First-principles data

elementary step N$_2$H$_4$* → NH$_2$NH* + H* on NH-covered Mo(321) with 12.6 preadsorbed NH per nm², 1.11 nm² of surface per periodic cell | harmonic transition-state theory on RPBE//rev-vdW-DF2 (remark: any barrier to entering the layer is left out) | log10 of the reactive uptake coefficient at 300 °C, excluding site blocking by the layer: -6.7